Calculated properties

[optB88-vdW//rev-vdW-DF2] the reaction RuOF4* + SiH3* → RuOF3* + SiH3F* on Ru(0001) (remark: the same calculation in rev-vdW-DF2 missed its lab check; only an estimate, as no saddle converged; a reactant or product has no intact minimum): E_act vs. separately adsorbed reactants = 0.52 eV
[rev-vdW-DF2] reaction Rh(C2H4)2(Cp)* + O* → Rh(C2H4)2* + cyclo[CH(O)CHCHCHCH]* on Rh(211) (remark: this method missed its lab check; the barrier may be far too high, as the path may not begin at the reactant's lowest pose; only an estimate, as no saddle converged): E_act vs. separately adsorbed reactants = 0.79 eV
[r2SCAN+rVV10//rev-vdW-DF2] reaction MoH2Cp2* + O* → MoH2(cyclo[CCHCHCHCH])(Cp)* + OH* on Mo(111) (remark: the same calculation in rev-vdW-DF2 missed its lab check): E_act vs. separately adsorbed reactants = 0.81 eV
[rev-vdW-DF2] reaction Ir(CH2CHCH2)2* + O* → Ir(CH2CHCH2)(CH2CCH2)* + OH* on the Ir(211) surface (remark: this method missed its lab check): E_act vs. separately adsorbed reactants = 1.63 eV